compound	symmetry	system	functional	remark	result
gas-phase dissociative ionization e⁻ + PH2(SMe) → PH2 + SMe⁺ (rearranged) + 2 e⁻	-	-	B2GP-PLYP-D3(BJ)//ωB97X-D3(BJ)	not checked against measurements	thermodynamic energy threshold E_thr at 0 K 10.55 eV
bixbyite In₂O₃	#206	In-site Cd, charge 0, spin 1/2, on the In site with 6 O at a mean 2.19 Å, about C2 symmetry, nucleus: O with 1 Cd at 2.14 Å and 3 In at 2.19 to 2.24 Å, with the most spin, mean of 2 alike	HSE06	-	site-projected net spin of p character (PAW sphere) 0.224 electrons
H at the Σ3 (111)[1-10] symmetric tilt grain boundary (coherent twin) in fcc Ir	-	interstitial, 1.3 solute atoms per nm²	r2SCAN	the solute's site lies off the boundary plane	minimum H-Ir internuclear distance 1.97 angstrom; Bader charge of the H solute -0.04 e; dilation normal to the GB plane relative to the clean GB 0.02 angstrom
Be and Zr co-doped wurtzite AlN (4.17% and 4.17% of cation sites, respectively)	-	stress-free, one Al₄₄Be₂Zr₂N₄₈ SQS, homogeneous ferroelectric reversal along the path through the layered-hexagonal nonpolar reference	HSE06 on r2SCAN+rVV10 geometries	-	calculated band gap (at the transition state) 3.90 eV
ferroelectric Pca2_1 Hf₀.₅Zr₀.₅O₂(001) film sandwiched between Mo(110) electrodes under short-circuit conditions	-	8 cation planes thick, ordered alloy, bcc Mo strained to fit the film, abrupt single-domain model, polarization counted from cubic fluorite, with Nb in place of the metal of the electrode's first plane at its top interface, polarized away from the top interface, planes counted from the interface that the polarization points away from	r2SCAN+rVV10	not checked against measurements	N(E_F) in cation plane 7 0.0094 per eV per cation; N(E_F) in cation plane 8 0.18 per eV per cation
hydroxylated α-cristobalite SiO₂(101) (single silanols, 4.9 OH/nm²)	-	band of the C-H stretch of CH2 bonded to C and N (the lower in wavenumber of 2 such; one mode per cell) at the reacting site after the step O-H* + SiMe3(NEt2) → O-SiMe2(NEt2)* + CH4, in-plane cell area of 1.6 nm²	r2SCAN+rVV10	not checked against measurements; the product may have lower forms	IR band intensity per simulation cell (electric field along the surface normal) 7.6 km/mol
AlN	-	complex of Al-site Hf and the N vacancy, charge -1, spin 1/2, about C1 symmetry, nucleus: Al with 4 N at 1.87 to 1.90 Å, 5.28 Å from the atom with the most spin	DD-PBE0 on HSE06 geometries	-	e²qQ/h of ²⁷Al 2.17 MHz; atomic spin population (Voronoi partitioning) 0.010 electrons
pre-reactive complex for gas-phase ligand exchange between SnCl₂ and Ga(CH₃)₃ to form Sn(CH₃)Cl and Ga(CH₃)₂Cl	-	singlet state	ωB97X-D3(BJ)	-	r_Sn–Cl (bond cleaved in the reaction) 2.35 angstrom; Mayer bond order for the tin–chlorine bond that undergoes cleavage in the reaction 0.98; r_Ga–C (bond cleaved in the reaction) 2.02 angstrom; Mayer bond order for the gallium–carbon bond that undergoes cleavage in the reaction 0.86; distance between the Sn and C atoms that become bonded in the reaction 2.85 angstrom; bond order (Mayer) of the Sn–C bond formed on going from reactants to products 0.23
first transition state in the aqueous cleavage of the Ti-O bond of Ti(OSiH3)2(OH)-OSiH3 (a cluster model of a silicate of Ti) by H2O2 (keeping its O-O bond)	-	3 further explicit waters, etchant at 1 mol/L, a path on which the metal first binds the new group; at this point: Ti-O forms	B3LYP-D4/C-PCM	-	internuclear distance of the scissile Ti–O bond to the leaving group 1.847 angstrom; imag. freq. (abs. value) 156 cm^-1; d(Ti–O) of the forming bond 2.555 angstrom; angle θ between the incipient bond and the bond to the leaving group (LG) 75 degrees
pristine wurtzite ZnO(101̄0)	-	ligand transfer O* + TaF5 → O-TaF4* + F*, which hands F to a top Zn atom (originally bonded to 3 O), surface area of 1.34 nm² per cell	rev-vdW-DF2//r2SCAN+rVV10	not checked against measurements; a higher saddle may lie on the way; the saddle may be that of another motion	activation energy from the adsorbed state 0.87 eV; energy of the transition state relative to the isolated reactants -1.58 eV; activation energy of the reverse reaction 0.01 eV
bare Al(111)	-	ordered monolayer of the phosphonic acid C11H25O3P (R-PO(OH)2 → RPO3H* + ½ H2, R = undecyl), 4.15 molecules per nm², 2 per cell	r2SCAN+rVV10 on rev-vdW-DF2 geometries	this kind of calculation missed its lab check; such changes were mostly too negative; a thicker slab binds a little more weakly	ΔWF upon coating -1.86 eV
LiF(100) surface	-	reaction Li* + F* + H2O(g) → Li(OH)* + HF(g) at a top Li atom (originally bonded to 5 F), surface area of 1.18 nm² per cell	rev-vdW-DF2//r2SCAN+rVV10	not checked against measurements	reaction energy of ligand uptake 0.99 eV
gas-phase adduct of Ta(OH)₃Cl₂ with H₂O preceding protonolysis to Ta(OH)₄Cl and HCl	-	singlet state	ωB97M-V//ωB97X-D3(BJ)	not checked against measurements	enthalpy change from the free reactants at 298 K -63.6 kJ/mol
Si(100)-(2×1) with one OH and one H coadsorbed on each dimer in a non-alternating arrangement along the row	-	Cl atom (in Cl2S, which has no bond to the surface; bonded to S; one of 2 alike) of reacted SOCl2 (split into Cl2S (with no bond to the surface) and O (on Si)), coverage 0.85 × 10¹⁴ cm⁻²	r2SCAN ΔSCF on r2SCAN+rVV10 geometries	not checked against measurements; the surface is metastable, as it has a lower form; other products may be lower; less sure, as electrons probably drifted into a level that the hole pulls down	Cl 2p3/2 XPS chemical shift referenced to the Cl atom bonded to S in the free SOCl₂ molecule -1.68 eV; screening contribution to the Cl 2p3/2 binding energy shift with respect to Cl bound to S in gaseous SOCl₂ -1.41 eV
Zn and Hf co-doped wurtzite GaN (8.33% and 8.33% of cation sites, respectively)	-	(0001) film, +2% epitaxial strain, one Ga₄₀Zn₄Hf₄N₄₈ SQS supercell, single-domain state	r2SCAN+rVV10	this method missed its lab check	effective thin-film piezoelectric coefficient d33,f (substrate-clamped, along the surface normal) 5.07 pm/V
wurtzite GaN	P63mc	Fe on Ga's site next to Sc on Ga's site, charge +1, spin 2, about C1 symmetry, nucleus: Ga with 4 N at 1.93 to 1.99 Å, 3.19 Å from the atom with the most spin	HSE06	the isotropic part lacks core polarization	Fermi contact term for ⁶⁹Ga 16.8 MHz; Ga-69 dipolar hyperfine constant A_dip (A∥ = A_iso + 2A_dip) 1.43 MHz
monoclinic HfO₂	#14	complex of Hf-site Y and the O vacancy, defect charge +1, O site with CN = 3, host d(O–Hf) = 2.04–2.14 Å	r2SCAN	such values missed their lab check	initial-state O 1s core-level shift ΔE_B with respect to the perfect crystal for the atom at 4.5 Å from the defect centre 0.46 eV; initial-state O 1s core-level shift ΔE_B with respect to the perfect crystal for the atom at 4.7 Å from the defect centre 0.33 eV; initial-state O 1s core-level shift ΔE_B with respect to the perfect crystal for the atom at 5.1 Å from the defect centre 0.66 eV
cubic NiSi₂	#225	randomly placed Al atoms on Si sites, defect-to-lattice-site ratio 2.9:100, corresponding to 4% of the silicon positions	PBEsol	-	minimum Al–Al nearest-neighbor distance 2.70 angstrom; closest Al···Ni contact 2.38 angstrom; closest Al···Si contact 2.65 angstrom; minimum Ni–Ni nearest-neighbor distance 3.70 angstrom; closest Ni···Si contact 2.29 angstrom; minimum Si–Si nearest-neighbor distance 2.65 angstrom
HCOO adsorbed on Mo(321) precovered with 7.2 Cl per nm²	-	1.11 nm² cell	rev-vdW-DF2	this method missed its lab check on clean surfaces	E_form (ref. H₂O(g), CH₄(g), H₂(g)) 0.71 eV; change in adsorption energy relative to the clean surface (positive = weaker binding) 1.14 eV
monoclinic InGaZnO₄	#10	complex of O-site N and the In vacancy, Ga and Zn ordered in rows, charge +1, spin 1/2, on the In site with 6 O at a mean 2.19 Å and the O site with 1 Ga and 3 In at a mean 2.15 Å, about C1 symmetry, nucleus: Ga with 5 O at 1.86 to 2.11 Å, 2.95 Å from the atom with the most spin	HSE06	the isotropic part lacks core polarization	smallest-magnitude principal value of the ⁶⁹Ga hyperfine tensor 21.0 MHz; gallium-69 hyperfine parameter along the principal axis of second-strongest coupling 21.2 MHz; ⁶⁹Ga principal hyperfine coupling constant (largest in magnitude) 26.3 MHz
a-Al₂O₃/1L-MoS₂ heterostructure	-	O atom (bonded to 1 S at 1.51 Å and 1 Al at 1.94 Å with an angle of 146°; 0.0 Å from the defect's centre; 0.1 Å into the amorphous Al2O3 from the interface) at an O dangling bond (backed by two Al) (charge +1; 0.1 Å into the amorphous Al2O3 from the interface) in a stack	PBEsol ΔSCF on HSE06+D3(BJ) geometries	atoms' shifts narrowly missed their lab check; one small model of the interface; includes a wider rearrangement of the stack; atoms move off their sites; the defect has rebonded away from its first site	O 1s binding energy shift with respect to the same atom without the defect 0.42 eV; O 1s chemical shift due to initial-state effects, relative to the same atom in the defect-free system 1.76 eV; final-state component of the O 1s CLS vs. the same atom in the defect-free cell -1.34 eV
amorphous Ga-Zn oxide (Ga:Zn = 1:5)	-	O atom (bonded to 1 Ga and 2 Zn; 3.57 Å from the defect) at interstitial H (charge -1; as H on metal; nearest metals Zn at 1.7 Å, Zn at 2.0 Å, Zn at 2.4 Å, Zn at 2.5 Å and Zn at 2.9 Å)	r2SCAN	not checked against measurements; a learned potential made the glass; usually not the lowest form at this charge; without the cell's charged background, about 0.2 eV higher per unit of positive charge; with the core hole its sign may differ	initial-state O 1s core-level binding energy shift relative to the O average in the defect-free film -0.27 eV; initial-state O 1s core-level shift (CLS) from the same atom's binding energy in the pristine structure 0.11 eV
clean In₀.₅Ga₀.₅As(110)	-	etch step *GaCl + HCl(g) → *GaCl-Cl + H (on 1 As), where Cl is shared with In (HCl splitting its H-Cl bond; once the site has reacted with 1 HCl), simulation cell of 1.46 nm²	r2SCAN+rVV10	the alloy is an ordered stand-in; the molecule first splits at other atoms	zero-point correction to the activation barrier (from an intermediate) -0.01 eV; ΔZPE (separated reactants → TS) 0.03 eV
β-Si₃N₄(0001) with surface densities of 6.0 nm⁻² for NH₂ and 6.0 nm⁻² for NH	-	band of the symmetric N-H stretch of NH2 bonded to Si (one mode per cell) at the reacting site before the step N-HfCl3* + N2H4 → N-HfCl2(NHNH2)* + HCl (earlier: HfCl4 binds at N-H and loses Cl as HCl), in-plane cell area of 1.5 nm²	PBEsol	such values missed their lab check in r2SCAN+rVV10	harmonic normal-mode frequency 3453 cm^-1
orthorhombic Cu₃Sn	#59	D0a, cell axes b < c < a, [100] uniaxial tensile loading, transverse and shear stresses relaxed	PBEsol	-	true stress at 10.6% tensile strain 6.05 GPa; true stress at 11.2% tensile strain 5.82 GPa; true stress at 12.5% tensile strain 5.55 GPa
alpha-Al₂O₃	#167	complex of O-site C and Al-site Ge, charge 0, spin 1/2, about C1 symmetry, nucleus: O with 4 Al at 1.86 to 1.99 Å, 2.74 Å from the atom with the most spin, mean of 2 alike	r2SCAN on HSE06 geometries	in a test radical the isotropic part was over 25% off the all-electron value	isotropic hyperfine parameter a for ¹⁷O -28.4 MHz; anisotropic ¹⁷O hyperfine coupling constant b (A∥ = a + 2b) -6.49 MHz
O adsorbate on a stepped Rh(211) slab	-	weakest-bound O at 9.9 atoms/nm² (7/cell), most stable site, others still adsorbed	rev-vdW-DF2	-	largest shift in a host atom's position caused by all oxygen atoms in the cell 0.29 angstrom; host-lattice strain energy per cell due to all O atoms 1.11 eV
one Pt adatom at the A step of Ni(111), the step with a square microfacet	-	-	RPBE	the same calculation in r2SCAN+rVV10 missed its lab check on barriers	migration barrier on the upper terrace, by hopping 0.083 eV; E_d for hopping along the lower side of the step edge 0.476 eV; interlayer hopping barrier E_a, upper step edge → lower terrace 0.656 eV; Ehrlich-Schwoebel (ES) barrier, hopping mechanism, as descent saddle minus terrace saddle 0.451 eV; step-edge exchange barrier for downward transport, referenced to the adatom at the upper edge 0.223 eV; Ehrlich–Schwoebel barrier for exchange (step-descent saddle energy minus terrace saddle energy) 0.018 eV
cubic Ge	#227	S on Ge's site at the 30° Shockley partial, Burgers vector 1/6⟨112⟩, line along ⟨110⟩, glide plane (111), core structure: glide set, with its core atoms paired along the line, one defect per 16.1 Å of line	dielectric-dependent r2SCAN hybrid on r2SCAN geometries	the same calculation in r2SCAN missed its lab check in Si; an electronic state is unsure	segregation energy from the bulk (charge state +1) to the dislocation core (charge state 0), Fermi level at mid-gap, sign chosen so that positive means attraction 1.20 eV
luzonite Ga₀.₇₅Al₀.₂₅As	#215	Ga-site Be, chemically ordered alloy	r2SCAN with HSE06 band edges + a hydrogenic model with r2SCAN's band mass	this method missed its lab check	(0/-) level relative to the valence band maximum 0.04 eV; (0/-) level's depth below the conduction band minimum 1.63 eV
monoclinic ZrO₂	#14	complex of Zr-site Ge and Zr-site Si, charge 0, atom: Si with 4 O at 1.65 to 1.71 Å, part of the defect	r2SCAN	-	ground-state Bader charge of Si 3.18 e
orthorhombic Hf0.5Zr0.5O2 between W(001) electrodes	-	O atom (bonded to 1 Hf at 2.04 Å and 2 Zr at 2.15 to 2.16 Å; 3.3 Å from the defect's centre; 3.6 Å into the orthorhombic Hf0.5Zr0.5O2 from the electrode's outer plane that the polarization points towards) at an O vacancy (2.0 Å into the orthorhombic Hf0.5Zr0.5O2 from the electrode's outer plane that the polarization points towards) in a stack	r2SCAN ΔSCF	atoms' shifts narrowly missed their lab check; one small model of the interface; the oxide's binding energies are probably too high	O 1s CEBE (zero at E_F, scale calibrated to one measured line) 530.78 eV